HSE06 hybrid DFT gives monoclinic Ta3NbAs4 in No. 5 (remark: doubtful: it includes the strain energy of another functional's geometry) a mixing energy relative to NbAs and TaAs in the I41md structure of -1.780 meV per atom.